DFT results

alunite (KAl3(SO4)2(OH)6) by r²SCAN => isotropic modulus of rigidity 52.2 GPa, polycrystalline elastic modulus E 123 GPa, isotropic Poisson's ratio 0.180, C11 192 GPa, C12 49.4 GPa, C13 25.4 GPa